Q: What does SevenNet-l3i5 (machine-learned potential) give for neutral Cu on the In site (10-fold site) in monoclinic CaCu4In8 in C2/m, #12 (26-atom simulation cell, with respect to the elemental phases)?
A: The formation energy is -0.25 eV.

Task: estimate the PET-OMAD-S (machine-learned potential) result for a neutral Nb monovacancy in hexagonal Nb2BGe in P6_3/mmc, #194 (32-atom simulation cell, with respect to the elemental phases).
Answer: formation energy 4.78 eV